- bare (-111)-oriented monoclinic ZrO2 surface, ordered monolayer of the amine C10H6F17N (R-NH2 → RNH2*, R = 1H,1H,2H,2H-perfluorodecyl), 3.38 molecules per nm², 3 per cell: rev-vdW-DF2 (remark: this kind of calculation missed its lab check) ML thickness (top atom of uncoated substrate to top atom of film, leaving out H) 12.6 Å
- the reaction MoCp(CO)2(NO)* → Mo(cyclo[CCHCHCHCH])(CO)2(NO)* + H* on Mo(110) precovered with 6.8 O per nm², 1.75 nm² cell: rev-vdW-DF2 (remark: this method missed its lab check on clean surfaces' barriers; an adsorbed state may be short-lived; the barrier may be too high, as the path starts above the reactants' lowest state) reaction barrier measured from the adsorbed reactant 1.84 eV
- m-hafnium oxide, complex of an indium-for-hafnium substitution and an indium-for-hafnium substitution, charge -1, spin 1/2, about C1 symmetry, nucleus: In with 7 O at 2.11 to 2.31 Å, part of the defect, 2.19 Å from the atom with the most spin, mean of 2 alike: PBEsol on HSE06 geometries (remark: this charge is never the stable one; the isotropic part lacks core polarization) ¹¹⁵In isotropic hyperfine constant -77.6 MHz, axial hyperfine parameter b for indium-115 (with A∥ = a + 2b) -0.83 MHz
- alpha-alumina, complex of a germanium-for-aluminum substitution and a vacancy on the oxygen sublattice, net spin 0 μB at charge +1 and 1 μB at charge 0: DD-r2SCAN + one-dimensional multiphonon theory with HSE06 coupling (remark: other routes probably dominate; depends on where the coupling is taken; such values missed their lab check badly, and real capture can be far faster) direct multiphonon electron capture cross-section at 300 K, charge state +1 6e-19 cm²
- reaction SiHCl3* → SiCl3* + H* on Si-terminated PtSi(011) (axes b < a < c) precovered with 6.3 Cl per nm², 1.58 nm² cell: optB88-vdW//rev-vdW-DF2 (remark: the same calculation in rev-vdW-DF2 missed its lab check on clean surfaces' barriers; the surface itself rearranges) reaction barrier measured from the adsorbed reactant 1.46 eV, transition-state level on the energy profile, with the gas-phase reactant as zero 1.00 eV
- 4H-SiC in P63mc, Fe on C's site, 4H polytype, quasi-cubic (k) C site, charge +1, 1 unpaired electron, Fe relaxed off the site, like an interstitial beside a vacancy, no free-carrier scattering, 1e20 defects/cm³, averaged over directions: r2SCAN + T-matrix and Boltzmann transport (remark: this method missed its lab check on dopants that give free carriers; leaves out scattering by the defect's spin or reorientation; may not be converged in the phonon mesh) κ_lat at 300 K with the defects modeled as pure mass disorder 237 W m⁻¹ K⁻¹
- α-cristobalite SiO2(101) with 4.9 single silanols per nm², band of the O-H stretch of OH bonded to Si (one mode per cell) at the reacting site after the step O-SiMe3* + MoO2Cl2 → O-MoO2Cl* + SiMe3Cl (earlier: SiMe3(NMe2) binds at O-H and loses NMe2 as HNMe2), 1.6 nm² cell: rev-vdW-DF2 (remark: not checked against measurements; the product may have lower forms) IR band intensity per simulation cell (electric field along the surface normal) 38 km/mol
- amorphous ternary oxide containing indium and zinc in a mole ratio of 1 to 5, O atom (bonded to 1 In and 2 Zn; 3.05 Å from the defect) at interstitial H (charge -1; as a hydroxyl; nearest metals Zn at 2.3 Å, Zn at 2.5 Å, Zn at 2.5 Å, Zn at 2.5 Å and In at 2.8 Å): HSE06 on r2SCAN geometries (remark: such values missed their lab check; a learned potential made the glass; it may ionize in a larger cell; metals trap two of the electrons, and in HSE06 such forms are almost never as stable as charge +1; includes a lasting rearrangement of the glass) ¹⁷O quadrupole coupling constant (C_Q) 3.68 MHz
- amorphous oxide with a metal composition of In:Ga:Zn = 5:1:3, Ga atom (bonded to 5 O; 3.73 Å from the defect) at an O vacancy holding two H (charge +2; as one H on metal and a hydroxyl; the missing O was bonded to 2 In and 2 Zn; nearest metals In at 1.9 Å, Zn at 2.1 Å, Zn at 2.2 Å, In at 2.6 Å and Zn at 3.7 Å): HSE06 on r2SCAN geometries (remark: such values missed their lab check; a learned potential made the glass; the sign means little, as η is near 1) ⁷¹Ga quadrupolar coupling constant C_Q -9.9 MHz
- the reaction HCOOH* + F* → HCOO* + HF* on Rh(111) precovered with 9.9 F per nm², 1.01 nm² cell: rev-vdW-DF2 (remark: this method missed its lab check on clean surfaces' barriers; only an estimate, as no saddle converged; the clean surface's value is doubtful; it binds differently on the clean surface) coverage-induced shift of the transition-state energy from its clean-surface value, both relative to the gas phase 0.80 eV
- wurtzite gallium nitride, complex of a scandium-for-gallium substitution and a nitrogen interstitial, charge 0, spin 1/2, about C1 symmetry, nucleus: Ga with 4 N at 1.91 to 1.95 Å, 2.54 Å from the atom with the most spin: DD-PBE0 on HSE06 geometries CQ(⁶⁹Ga) 31.1 MHz, Voronoi atomic spin population ρ 0.030 electrons
- Si(100)-(2×1), with one Cl on each dimer atom, surface Cl atom (bonded to Si, and to C of the adsorbate; 0.1 Å above the adsorbate-free surface's top heavy atom) beside intact adsorbed CH2, coverage 0.85 per nm²: r2SCAN ΔSCF on r2SCAN+rVV10 geometries (remark: at best metastable, as a reacted form is lower) EB(Cl 2p3/2) (adsorbate-free surface E_vac = 0, calibrated to one experimental line) 206.20 eV
- the reaction RuCp2* + O* → Ru(Cp)* + cyclo[CH(O)CHCHCHCH]* on Ru(10-15) precovered with 8.9 O per nm², 1.69 nm² cell: rev-vdW-DF2 (remark: this method missed its lab check on clean surfaces' barriers; the layer rearranges into a higher form than its reference, and a lower one may exist; an adsorbate's ring lies on the surface, and has nearly left its metal; the layer rearranges into a lower form than its reference; the layer has a lower arrangement that the search missed; the barrier may be far too high, as the path may not begin at the reactant's lowest pose; the search may have missed a lower arrangement of the layer; the barrier may be too low, as DFT didn't follow the whole path; a lower path may have been missed; only an estimate, as no saddle converged) Ea relative to separately adsorbed reactants 2.35 eV
- a Si vacancy near the interface of SiO2 on Si0.75Ge0.25(110) strained to Si, 8.7 Å into the Si0.75Ge0.25 from interface 1, at a site bonded to 4 Si: HISS (remark: one site in one model; shallow levels aren't counted; a nearby site is lower; a lower state of another sort isn't counted) stable charge state at the VBM of Si0.75Ge0.25 1 e, favored charge state under n-type-limit conditions, EF = EC of Si0.75Ge0.25 -2 e
- bare Ir(111) surface, ordered monolayer of the carboxylic acid C12H24O3 (R-COOH → RCOO* + ½ H2, R = 11-hydroxyundecyl), 4.49 molecules per nm², 2 per cell: rev-vdW-DF2 (remark: this kind of calculation missed its lab check; such tilts were far too large) mean polar angle of the tail axes w.r.t. the surface normal 41 degrees
- nitrided SiO2 on the polar faces of 4H-SiC, O atom (bonded to 2 Si at 1.58 to 1.69 Å with an angle of 145°; 2.2 Å from the defect's centre; 0.9 Å into the amorphous SiO2 from the interface at the C face (000-1) of 4H-SiC) at interstitial H (charge -1; 0.2 Å into the amorphous SiO2 from the interface at the C face (000-1) of 4H-SiC) in a stack: r2SCAN ΔSCF on HSE06 geometries (remark: atoms' shifts narrowly missed their lab check; one small model of the interface; atoms move off their sites) O 1s core-level shift relative to the same atom in the defect-free structure -1.51 eV
- β phase of the c(4×4) reconstruction of clean AlAs(001), reaction PH3(g) → PH2* + H* (dissociative adsorption) at the two atoms of one dimer (bare As and bare As), the dimer is the middle one of its block, 1.28 nm² cell: HSE06-D3(BJ)//r2SCAN+rVV10 (remark: r2SCAN+rVV10 missed its lab check on barriers; other bonds change too) reverse activation barrier Ea,r 0.65 eV
- OH⁻/N(CH3)4⁺ etching of the Ge-H bond of the GeH(SiH3)2-H cluster (model for SiGe) in water, 3 further explicit waters, etchant at 1 mol/L, its parts already together, direct path with no adduct: PBE0-D3(BJ)/SMD//B3LYP-D4 (remark: this method missed its lab check; no saddle was found, so a constrained structure stands in for it) free energy ΔG at 25 °C of the first activated complex, in which Ge-O forms as Ge-H breaks, taking the separated reactants as zero 130.6 kJ mol⁻¹
- c-boron nitride, copper-for-boron substitution, charge -1, spin 1/2, about Cs symmetry, nucleus: B with 4 N at 1.51 to 1.59 Å, 2.58 Å from the atom with the most spin, mean of 2 alike, the higher in isotropic coupling's size of 2 such: DFT-HSE06 ¹¹B quadrupolar coupling constant CQ -0.56 MHz, ηQ 0.36, Voronoi atomic spin population ρ 0.001 electrons, spin-up minus spin-down s occupation in the atom's PAW sphere -0.001 electrons, net p-electron spin within the atom's projector augmented-wave sphere -0.002 electrons
- vacuum-separated Hf0.5Zr0.5O2 (001) slab containing 6 cation layers and constructed from the monoclinic structure (space group P21/c), Hf and Zr in alternate planes, 2×1 cell, bare, doped with 2 Ga for Hf and 1 O vacancy per 53 Å² cell, dopants in the middle layers: r2SCAN+rVV10 (remark: not checked against measurements; the doped film is only metastable; the k-mesh can miss a band edge) IE at the face with the higher vacuum level in the undoped film 7.60 eV, vacuum level minus VBM at the face whose vacuum level was lower before doping 7.36 eV, EA at the face with the higher vacuum level prior to doping 3.86 eV, electron affinity at the face with the lower pre-doping vacuum level 3.61 eV, calculated band-gap energy (counting any surface states) 3.74 eV
- reaction Zr(CH3CH(CH2)CH3)Br3* → Zr(CH3C(CH2)CH3)Br3* + H* on Al-terminated D023-ZrAl3(110): optB88-vdW//rev-vdW-DF2 (remark: this method puts whole depositions too far uphill) reaction energy with each species adsorbed separately 0.02 eV